Compound; System; Method; Remark; Lower limit of log10 of the uptake-rate ratio Ru(0001)/SiOCH at 150 °C; Upper limit of log10 of the uptake rate on Ru(0001) over that on SiOCH at 150 °C
bare Ru(0001) versus methylated amorphous SiO2 (a model of SiOCH), with 2.8 Si-CH3 and 1.4 OH per nm²; "initial uptake of bis(ethylcyclopentadienyl)ruthenium after the inhibitor 3-hexyne (100 Pa; a layer with a one-molecule gap in each cell wherever it stays), precursor at 10 Pa"; transition-state theory on r2SCAN+rVV10 (no better than guessing on published processes); "this method missed its lab check on sticking probabilities; first steps on ideal surfaces, not a film's selectivity; one patch of a glass that a learned potential made; the limits are for a further step that takes 1 s or no time; the slab may have a lower form; this approach missed its lab check on selectivity; uptake on Ru(0001) is rough; uptake on SiOCH may be too high"; 14.5; 18.5